First-principles data

ZnScSe2 (space group No. 166) by PBEsol -> phonon-limited resistivity at 300 K 52.4 μΩ cm
NbVRuC (space group No. 164) by PBEsol -> phonon-limited resistivity at 300 K 43.0 μΩ cm
Ta3Ag (space group No. 65) by r2SCAN -> phonon-limited resistivity at 300 K 23.5 μΩ cm
Cu3Ge (space group Pm-3m) by PBEsol -> phonon-limited resistivity at 300 K 5.8 μΩ cm
NbWB2 (space group No. 38) by PBEsol -> phonon-limited resistivity at 300 K 13.0 μΩ cm
TaRuAgNi (space group No. 47) by r2SCAN -> phonon-limited resistivity at 300 K 14.6 μΩ cm
ordered LaPtSb0.5P0.5 (space group No. 156) by r2SCAN -> phonon-limited resistivity at 300 K 68.1 μΩ cm
CaPtGaAl2 (space group I4mm) by r2SCAN -> phonon-limited resistivity at 300 K 12.2 μΩ cm
Ni2Al (space group No. 139), on the lattice of Pt2Al by r2SCAN -> phonon-limited resistivity at 300 K 16.2 μΩ cm
LaNiGe (space group No. 109), on the lattice of LaIrGe by PBEsol -> phonon-limited resistivity at 300 K 127.9 μΩ cm
La2ScSi2 (space group No. 71) by PBEsol -> phonon-limited resistivity at 300 K 60.4 μΩ cm
In3NPSb (space group No. 156) by r2SCAN (remark: doubtful) -> phonon-limited resistivity at 300 K 86.4 μΩ cm
BaZn2AlGe (space group No. 44) by PBEsol -> phonon-limited resistivity at 300 K 26.6 μΩ cm
ScIn2Al (space group No. 123), on the lattice of YIn2Al by PBEsol -> phonon-limited resistivity at 300 K 17.5 μΩ cm
HfCuGaAl (space group No. 47) by PBEsol -> phonon-limited resistivity at 300 K 13.3 μΩ cm
LaZrAs (space group No. 129) by PBEsol -> phonon-limited resistivity at 300 K 45.4 μΩ cm
Sc4Al3 (space group No. 191) by PBEsol -> phonon-limited resistivity at 300 K 52.3 μΩ cm
RhIr4Al5 (space group P4/mmm) by PBEsol -> phonon-limited resistivity at 300 K 4.3 μΩ cm
SrCa3Pt (space group Pm-3m) by r2SCAN -> phonon-limited resistivity at 300 K 16.4 μΩ cm
Nb2W2CN3 (space group No. 25) by PBEsol -> phonon-limited resistivity at 300 K 54.7 μΩ cm
Hf2NbC2N (space group No. 107) by PBEsol -> phonon-limited resistivity at 300 K 21.3 μΩ cm
TiNb2V2N5 (space group P3m1) by PBEsol -> phonon-limited resistivity at 300 K 37.9 μΩ cm
LaPtNiGa (space group R3m) by r2SCAN -> phonon-limited resistivity at 300 K 25.2 μΩ cm
Y3AlN (space group No. 221), -0.8% biaxial strain in the (111) plane by r2SCAN -> phonon-limited resistivity at 300 K 24.7 μΩ cm